DFT results

Compound & Space group & Case & Method & Density of states within about 0.4 eV of the Fermi level [states/eV per atom] \\
\hline
Ta2PtAl3 & R-3m & neutral interstitial N atom (N_i), 24-atom simulation cell & PBEsol & 0.385 \\